First-principles data

Within HSE06, Ga$_{10}$Pb$_{3}$GeO$_{20}$ (C2/m) is found to have a high-frequency dielectric constant of 3.72, an index of refraction (n) of 1.93, a double refraction of 0.030, an electronic zero-frequency reflectivity R(0) of 0.100 and an α$_{el}$ of 50.2 Å³ per formula unit.
Within r2SCAN+rVV10, Cu2CrSe4 (I-42m) is found to have a constant-volume specific heat capacity at 298 K of 0.326 J/g·K.
ordered Mg$_{0.5}$Cd$_{0.5}$O (Cm) (at 600 K) was studied in r2SCAN, where its lattice thermal conductivity along the a axis equals 4.8 W/(m·K), its lattice thermal conductivity along the b axis equals 9.4 W/(m·K) and its lattice thermal conductivity along [001] equals 5.5 W/(m·K).
ScBiO$_{3}$ (Pnma) (at 300 K) was studied in r2SCAN, where its lattice heat conductivity equals 2.8 W/(m·K), its isotopically pure lattice thermal conductivity equals 2.8 W/(m·K), its phonon thermal conductivity κ$_{ph}$ in grains of size 100 nm equals 2.2 W/(m·K), its lattice thermal diffusivity equals 1.0 mm²/s, its isochoric heat capacity per unit volume equals 2.64 MJ/(m³ K) and its anharmonic phonon line width in % of frequency (heat-capacity-weighted average) equals 4.1.